Computed values

formula & space group & case & method & remark & result \\
\hline
SrMg$_{2}$H$_{6}$ & P-31m & Ca$_{Mg}$, sublattice concentration 1/6 & LDA & - & theoretical widest gap near the Fermi level 2.536 eV; theoretical gap between filled and empty levels 2.536 eV \\
TaMo3Se4Te4 & P1 & - & HSE06 & - & density of states within about 0.4 eV of the Fermi level 0.264 states/eV per atom \\
CoIn$_{6}$ & P4/mmm & - & HSE06 & - & density of states within about 0.4 eV of the Fermi level 0.499 states/eV per atom \\
enargite Cu$_{3}$AsS$_{4}$ & - & Pb$_{Cu}$ (site 1 of 2), sublattice concentration 1/12 & r2SCAN+rVV10 & - & substitution energy 0.97 eV \\
(0001)-oriented Pd$_{3}$In surface & P6$_{3}$/mmc & 15.9 Å thick layer & r2SCAN+rVV10 & - & surface energy 1.62 J/m2 \\
(100)-oriented Ba$_{4}$As$_{2}$O surface & I4mm & 5.1 Å thick layer & N12-SX & - & electron affinity 1.10 eV \\
ZrSc3Co8Al4 & Pm-3m & - & MACE-MPA-0 (machine-learned potential) & - & energy of mixing from ZrCo2Al and ScCo2Al in the Pm-3m structure 19.06 meV/atom; Poisson's ratio (Hill average) 0.306; longitudinal speed of sound in a polycrystal 6.296 km/s; transverse speed of sound in a polycrystal 3.330 km/s; elastic Debye temperature 464.8 K \\
(11-20)-oriented InCuGa$_{2}$O$_{4}$ surface & P-6m2 & 4.5 Å thick layer & PBEsol & - & ionization energy 4.59 eV \\
(11-20)-oriented RhCo$_{3}$Ni$_{2}$ surface & P3m1 & 7.6 Å thick layer & HSE06 & doubtful: it includes the strain energy of another functional's geometry & surface energy 1.72 J/m2 \\
(10-11)-oriented PtAg surface & P-3m1 & 9.3 Å thick layer & HSE06 & doubtful: it includes the strain energy of another functional's geometry & surface energy 1.41 J/m2 \\
Zr$_{3}$Te$_{2}$ & I4/mmm & I$_{Te}$, sublattice concentration 1/10 & r2SCAN+D3(BJ) & - & lattice constant a 3.745 Å; lattice constant c 18.17 Å; mean distance from the doped site to its 5 nearest neighbours 3.003 Å; change in volume per atom 0.413 % \\
ordered Sn$_{0.125}$Ge$_{0.125}$Si$_{0.75}$ & Amm2 & In$_{Ge}$, sublattice concentration 1/4 & r2SCAN+rVV10 & doubtful & substitution energy 0.74 eV \\
(001)-oriented Pd$_{2}$Te surface & I4/mmm & 4.1 Å thick layer & PBEsol+DMFT & - & theoretical band gap 0.00 eV \\
LaScGa2 & P4/mmm & - & PBEsol & - & elastic constant C33 117.6 GPa; elastic constant C44 56.30 GPa; Poisson's ratio (Hill average) 0.284 \\
(100)-oriented Sr$_{2}$Ca$_{2}$Bi$_{2}$S surface & I4/mmm & 5.2 Å thick layer & WC & - & electron affinity 1.67 eV \\
CaY$_{2}$Ru & - & thin (110)-oriented layer, roughly 10 angstroms thick, using the ordered phase's crystallographic axes, outermost calcium atoms replaced by magnesium & PBEsol & - & mean distance to the nearest neighbour 2.887 Å; height between the outermost atoms 7.251 Å; distance from a replaced site to the nearest atom of the rest of the film 3.227 Å \\
(110)-oriented InGa$_{2}$As$_{3}$ surface & C222$_{1}$ & 16.5 Å thick layer & r²SCAN & - & surface energy 0.92 J/m2 \\
Rh$_{3}$In$_{4}$ & R-3m & - & PET-OMAD-S (machine-learned potential) & - & elastic constant C44 43.42 GPa; Poisson's ratio (Hill average) 0.333; longitudinal speed of sound in a polycrystal 4.417 km/s; transverse speed of sound in a polycrystal 2.208 km/s; elastic Debye temperature 281.1 K \\
HoSI & Pmmn & - & r2SCAN+D3(BJ) & - & largest spin moment on one atom 3.939 μB \\
Cu2ZnGeS2Te2 & C2 & Se substituting for S, 1 in 8 & r²SCAN & - & lattice constant a 12.59 Å; lattice constant b 5.675 Å; lattice constant c 5.667 Å; mean distance from the doped site to its 4 nearest neighbours 2.428 Å; change in volume per atom 1.028 % \\
Ba$_{3}$Cu$_{4}$Sb$_{4}$ & P-1 & Ni$_{Cu}$ (3-fold site), sublattice concentration 1/12 & HSE06 & - & density of states within about 0.4 eV of the Fermi level 0.143 states/eV per atom \\
Ba$_{2}$SrMnO$_{6}$ & Fm-3m & - & OFR2 & - & net moment 0.10 μB/atom \\
(11-20)-oriented SrZrPI surface & R3m & 6.0 Å thick layer & PBEsol & - & work function 2.59 eV \\
AuSnSb & F-43m & Ge substituting for Sb, 1 in 8 & PBEsol & - & density of states within about 0.4 eV of the Fermi level 0.406 states/eV per atom \\